Calculated properties

Q: What does DFT (r2SCAN) give for Si at the (10-13)[1-210] symmetric tilt grain boundary in hcp Ru (substituting for Ru 2.3 Å from the boundary plane, one solute atom per 0.67 nm²) (remark: this method missed its lab check)?
A: The segregation energy from a substitutional site in bulk Ru (negative if bound) is -0.11 eV.